Simulation summary

HSE06 predicts that monoclinic ordered Sn0.5Si0.3Ge0.2 (No. 8) (remark: doubtful: it includes the strain energy of another functional's geometry) has an alloy formation enthalpy from the Cm parent compounds SnGe and SnSi of 7.871 meV/atom.